crystal & symmetry & lab value & functional & result \\
\hline
MoSi2-type AlAu$_{2}$ & - & - & DFT-r2SCAN & ρ 14.23 g/cc; formation energy with respect to competing phases 14 meV per atom; cohesive energy 3.79 eV/atom; electronic density of states at the Fermi level N(E$_{F}$) 0.22 per eV per atom \\
Li$_{3}$Ni$_{2}$ & I4$_{1}$/amd & - & DFT-r2SCAN & ρ 3.34 g/cc; cohesive energy 2.48 eV/atom; electronic density of states at the Fermi level N(E$_{F}$) 0.475 per eV per atom \\
ordered TcSe₀.₅S₁.₅ & No. 44 & - & DFT-r2SCAN & ρ 5.63 g/cc; formation energy with respect to competing phases 27 meV per atom; cohesive energy 4.66 eV/atom \\
CsInS2 & C2/c & - & r²SCAN+rVV10 & ρ 4.11 g/cc; formation energy with respect to competing phases -61 meV per atom; cohesive energy 3.61 eV/atom \\
Cu2Th9P2O16 & R-3m & - & DFT-r2SCAN & ρ 9.52 g/cc; formation energy with respect to competing phases 30 meV per atom; cohesive energy 7.52 eV/atom \\
AcBiF6 & Pm-3 & - & DFT-r2SCAN & ρ 8.98 g/cc; formation energy with respect to competing phases 157 meV per atom; cohesive energy 4.82 eV/atom \\
GeRh$_{2}$Zn & Fm$\bar{3}$m & - & DFT-r2SCAN & ρ 10.60 g/cc; cohesive energy 4.58 eV/atom; electronic density of states at the Fermi level N(E$_{F}$) 0.346 per eV per atom \\
TmAl3 & Pm-3m & density 5.598 g/cm³ (X-ray density) & DFT-r2SCAN & ρ 5.63 g/cc; formation energy with respect to competing phases 6 meV per atom; electronic density of states at the Fermi level N(E$_{F}$) 0.30 per eV per atom \\